As2O2Te (space group I4/mmm) / rMS-RPBEl / formation energy -0.27 eV/atom
Y2ZnNiB2N2 (space group P-4m2) / WC (remark: doubtful: it includes the strain energy of another functional's geometry) / formation energy -1.07 eV/atom